Simulation summary

amorphous InGaZnO4, O atom (bonded to 1 In, 1 Ga and 2 Zn; 3.17 Å from the defect) at interstitial H (charge -1; as H on metal; nearest metals Zn at 1.6 Å, In at 2.1 Å, Zn at 2.8 Å, In at 3.0 Å and Ga at 3.3 Å); DFT-r2SCAN (remark: such values missed their lab check; a learned potential made the glass; usually not the lowest form at this charge); quadrupole coupling C_Q of ¹⁷O 3.55 MHz; field-gradient asymmetry η 0.56
a-InGaZnO (In:Ga:Zn = 2:2:1), O atom (bonded to 3 Ga; 3.52 Å from the defect) at interstitial H (charge -1; as H on metal; nearest metals In at 2.0 Å, Ga at 2.1 Å, In at 2.2 Å, Ga at 2.6 Å and Ga at 3.0 Å); DFT-r2SCAN (remark: such values missed their lab check; a learned potential made the glass; usually not the lowest form at this charge); quadrupole coupling C_Q of ¹⁷O 5.30 MHz; field-gradient asymmetry η 0.25
amorphous Ga2O3, O atom (bonded to 3 Ga; 3.87 Å from the defect) at interstitial H (charge +1; as a hydroxyl; nearest metals Ga at 2.5 Å, Ga at 2.6 Å, Ga at 2.6 Å, Ga at 3.2 Å and Ga at 3.3 Å); DFT-r2SCAN (remark: such values missed their lab check; a learned potential made the glass); quadrupole coupling C_Q of ¹⁷O 4.34 MHz; field-gradient asymmetry η 0.34
amorphous In-Ga-Zn oxide (In:Ga:Zn = 1:1:2), O atom (bonded to 1 In and 2 Zn; 2.76 Å from the defect) at interstitial H (charge -1; as a hydroxyl; nearest metals Ga at 2.5 Å, Zn at 2.8 Å, In at 2.9 Å, Ga at 3.0 Å and Zn at 3.3 Å); LAK on r2SCAN geometries (remark: such values missed their lab check; a learned potential made the glass; metals trap two of the electrons, and in HSE06 such forms are almost never as stable as charge +1; includes a lasting rearrangement of the glass); quadrupole coupling C_Q of ¹⁷O 2.99 MHz
amorphous In-Ga-Zn oxide (In:Ga:Zn = 3:2:1), O atom (bonded to 2 In and 1 Ga; to 3 In and 1 Ga without the defect; 3.12 Å from the defect) at an O vacancy (charge 0; the missing O was bonded to 3 In and 1 Ga; nearest metals In at 1.4 Å, Ga at 2.1 Å, In at 2.3 Å, In at 2.6 Å and Zn at 3.3 Å); HSE06 on r2SCAN geometries (remark: such values missed their lab check; a learned potential made the glass; it may ionize in a larger cell); quadrupole coupling C_Q of ¹⁷O 3.38 MHz